Calculated properties

* beta-Mn-type Mo3Al2C: r2SCAN meta-GGA formation energy from the elements -0.21 eV/atom
* Ca2CrO4 (Pbca), (001) surface, on: anion: r²SCAN+U energy of adsorption Ead of H bound to an anion -1.05 eV
* (001)-oriented orthorhombic palladium monogermanide surface: RPBE (remark: perhaps lowered by a distortion) specific surface energy 0.74 J/m2
* tetragonal CuIn3P2Te2 (P-4m2): HSE06 hybrid DFT computed band gap 0.81 eV